First-principles data

With r2SCAN0, we obtain for CrNiF6 (R-3) (-2% biaxial strain in the (0001) plane) a magnetic moment of 0.00 Bohr magnetons per atom. Calculations on CeFeSi (P4/nmm) (+2.25% biaxial strain in the (001) plane, other dimensions held) with DFT (PBEsol) yield a magnetic moment of 0.08 Bohr magnetons per atom.